Computed values

r²SCAN run on Zr2BeGe3Se (P4/nmm) finished: ΔE_f = -0.8 eV atom⁻¹
r²SCAN+rVV10 run on ZnIn2SnN4 (Pmn21) finished: ρ_calc = 6.77 g/cm3, energy above the lowest-energy combination of other phases = 6 meV per atom, energy of cohesion = 3.83 eV atom⁻¹